Computed values

compound & space group & theory & remark & result \\
\hline
SrIrIn6 & P4/mmm & r2SCAN meta-GGA & - & absorptive part ε$_{2}$ of the interband dielectric function averaged from 800 to 2500 nm 33 \\
La$_{2}$FeAlO$_{6}$ & #148 & r2SCAN + SOC & - & MAE/V 0.035 MJ/m³; magnetic anisotropy energy (MAE) 0.026 meV per magnetic atom \\
ZrNb$_{3}$C$_{4}$ & #65 & r2SCAN meta-GGA & metallic, and in good metals electrons carry most of the heat & κ$_{e}$ at 300 K (Wiedemann–Franz, PBEsol) 34 W/(m K); B/G 1.41; longitudinal sound velocity v$_{L}$ 8.72 km/s; shear-wave speed c$_{s}$ 5.26 km/s; average elastic wave velocity v$_{m}$ 5.82 km/s; θ$_{D}$ 764 K; minimum lattice thermal conductivity κ$_{min}$ 2.1 W/(m K) \\
C$_{6}$H$_{7}$NO$_{2}$ & #2 & r2SCAN + SOC & - & valence-band spin splitting 0.00 meV; linear spin-splitting coefficient for holes 0.00 eV Å; SOC-induced conduction-band spin splitting 0.00 meV; k-linear conduction-band spin-splitting coefficient 0.00 eV Å \\
BaY$_{2}$Si$_{2}$O$_{7}$F$_{2}$ & #2 & r2SCAN meta-GGA & - & effective hole mass along a direction 4° from the a axis 5.7 m_0; m$_{h}$* (9° from b*) 8.5 m_0 \\
BaYMn2O5 & P4/nmm & r2SCAN+U & - & Ba 5p PDOS per atom integrated over occupied states 5.9; E$_{F}$-referenced center of mass of the occupied Ba 5p partial DOS -12.81 eV; Y 4d PDOS per atom integrated over occupied states 1.2; E$_{F}$-referenced center of mass of the occupied Y 4d partial DOS -4.76 eV; Mn 3d PDOS per atom integrated over occupied states 5.1; E$_{F}$-referenced center of mass of the occupied Mn 3d partial DOS -3.99 eV \\
Li$_{2}$NiBr$_{4}$ & #65 & HSE06 hybrid DFT & - & maximum absolute local magnetic moment on Ni (atomic-sphere integration) 1.66 μ_B \\
Rb$_{3}$CrF$_{7}$ & #127 & r2SCAN+U & - & electron effective mass 26.00 m_0 \\
K2Hg(SeO3)2 & R-3m & r2SCAN meta-GGA & - & ΔE$_{f}$ -1.21 eV per atom \\
Cs2TcI5Cl & I4mm & r2SCAN+rVV10 & - & m*$_{DOS}$ (electrons) 3.8 m_0; effective density of states at the conduction band edge at 300 K 1.8e+20 cm^-3; energy offset of the next same-spin conduction band 0.02 eV; hole effective mass 0.91 m_0; density of states effective mass of holes 1.8 m_0; valence band effective density of states N$_{v}$ at 300 K 6.3e+19 cm^-3 \\
Ba$_{3}$SrMg & #221 & r2SCAN meta-GGA & - & ⟨V$_{Bader}$⟩(Ba) 47.2 Å^3; ⟨V$_{Bader}$⟩(Sr) 56.1 Å^3; ⟨V$_{Bader}$⟩(Mg) 70.4 Å^3 \\
YbNi$_{2}$Ge & #194 & r2SCAN meta-GGA & - & interband imaginary permittivity ε″ at 0.5 eV 107; interband imaginary permittivity ε″ at 0.75 eV 44; interband imaginary permittivity ε″ at 1 eV 17; interband imaginary permittivity ε″ at 1.25 eV 17; interband imaginary permittivity ε″ at 1.5 eV 14; interband imaginary permittivity ε″ at 2 eV 8.8 \\
Pd$_{2}$PtGa & #69 & r2SCAN meta-GGA & - & zz component of the Ga electric-field-gradient tensor in its principal axis system -5.26 ×10²¹ V/m²; EFG asymmetry parameter η at the Ga site 0.01; abs(C$_{Q}$) for Ga 21.8 MHz; highest-frequency Ga NQR line 10.9 MHz \\
beta-Ba3Ge4 & P42/mnm & HSE06 hybrid DFT & - & calculated electronic band gap 0.32 eV \\
Y2ScHfAs4 & P2/m & r2SCAN meta-GGA & - & absorption cross section per unit volume of a small sphere in water from 400 to 700 nm 12 μm²/μm³; absorption cross section per unit volume of a small sphere in water from 700 to 1350 nm 8.1 μm²/μm³ \\
NbNi$_{5}$ & #216 & r2SCAN meta-GGA & - & zz component of the Nb electric-field-gradient tensor in its principal axis system 0.00 ×10²¹ V/m² \\
YScMgCo & P4mm & r2SCAN meta-GGA & - & perceptual lightness L* 77; redness (a*) -3; b* -2; chroma C* 3 \\
PbUF$_{7}$ & #2 & r2SCAN+rVV10 & - & magnetic moment 0.11 μB per atom \\
TaNb$_{2}$Fe$_{8}$Al & #156 & r2SCAN meta-GGA & - & magnetization 1.16 T; spin polarization P at the Fermi energy 28 % \\
La$_{2}$RuRh$_{3}$As$_{4}$ & #115 & r2SCAN meta-GGA & - & elastic constant C$_{11}$ 222 GPa; elastic constant C$_{12}$ 103 GPa; elastic constant C$_{13}$ 112 GPa; elastic constant C$_{33}$ 223 GPa; elastic constant C$_{44}$ 71.9 GPa; elastic constant C$_{66}$ 62.8 GPa \\
Sc$_{4}$Al$_{3}$Ge & #25 & r2SCAN meta-GGA & - & bare Drude plasma energy 3.09 eV; minimum unscreened plasma energy over polarizations 2.44 eV; lowest volume plasmon energy E$_{p}$ 14.43 eV; solar energy absorption of an opaque layer 48 %; T$_{vis}$ of a 10 nm film 35 %; hyperbolic bandwidth 0.00 eV \\
La$_{2}$Pt$_{3}$Ga$_{4}$Al & #115 & r2SCAN meta-GGA & - & reflectance at a wavelength of 450 nm 49 %; reflectance at a wavelength of 550 nm 50 %; reflectance at a wavelength of 633 nm 56 %; reflectance at a wavelength of 650 nm 57 % \\
CaMgSnO4 & Imma & r2SCAN meta-GGA & - & B/G 3.18; longitudinal sound velocity v$_{L}$ 6.41 km/s; shear-wave speed c$_{s}$ 3.02 km/s; average elastic wave velocity v$_{m}$ 3.40 km/s; θ$_{D}$ 430 K; minimum lattice thermal conductivity κ$_{min}$ 1.2 W/(m K) \\
Ta$_{4}$GaSiC$_{2}$ & #187 & r2SCAN meta-GGA & - & absorption cross section per unit volume of a small sphere in water from 400 to 700 nm 14 μm²/μm³; absorption cross section per unit volume of a small sphere in water from 700 to 1350 nm 4.5 μm²/μm³ \\